## ZrS2 (P-3m1), 1T polytype, in shear on (0001) along [2-1-10], other stresses relaxed
r2SCAN+rVV10 results
remark: the indices depend on the axes' setting, which may be turned 180° about c from the usual one; on a k-mesh that may miss the band edges
calculated band-gap energy under 0% shear deformation: 1.17 eV
calculated band-gap energy under 1.4% shear deformation: 1.16 eV
calculated band-gap energy under 3.5% shear deformation: 1.14 eV
calculated band-gap energy under 5.2% shear deformation: 1.14 eV
calculated band-gap energy under 6.1% shear deformation: 1.14 eV
calculated band-gap energy under 7% shear deformation: 1.13 eV

## amorphous InZnO_x (In/Zn = 5/1), In atom (bonded to 6 O at 2.11 to 2.30 Å), sample 4, generated by quenching, no defect introduced
DFT (r2SCAN) results
remark: such values missed their lab check, which had only other elements; a learned potential made the glass
C_Q(¹¹⁵In): 204 MHz
asymmetry η<sub>Q</sub> of the quadrupole coupling tensor: 0.58

## free-standing Hf<sub>0.5</sub>Zr<sub>0.5</sub>O<sub>2</sub> slab (parent phase: tetragonal P42/nmc, orientation: (101), cation layers: 6), indexed on a 3.6 × 3.6 × 5.2 Å cell, Hf and Zr in alternate planes, with 2 H2O taken up on each face, doped with 2 Y for Hf and 1 O vacancy per 45 Å² cell, dopants in the second cation layer at the face with the higher vacuum level before doping
one-shot HSE06 on r2SCAN+rVV10 orbitals and geometries results
remark: not checked against measurements; sensitive to the arrangement of H; the k-mesh can miss a band edge
ionization energy of the face with the higher pre-doping vacuum level: 7.59 eV
ionisation potential at the surface with the lower vacuum level before doping: 6.86 eV
electron affinity of the surface that had the higher vacuum level before doping: 2.27 eV
EA, face with the lower undoped vacuum level: 1.54 eV
calculated bandgap (counting any surface states): 5.32 eV

## BH2 adsorbed on Rh(211) precovered with 1.7 acac per nm², 1.78 nm² cell, acac: acetylacetonate
rev-vdW-DF2 results
remark: this method missed its lab check on clean surfaces; an adsorbed state may be short-lived
formation energy relative to BH<sub>3</sub>(g) and H<sub>2</sub>(g): -2.54 eV